Calculated properties

## orthorhombic Ca3SiO (Imma, no. 74), O_Si
r2SCAN with HSE06 band edges results
remark: further charges may be stable
donor level (+/0) above Ev: 0.33 eV
donor level (+/0) below Ec: 0.26 eV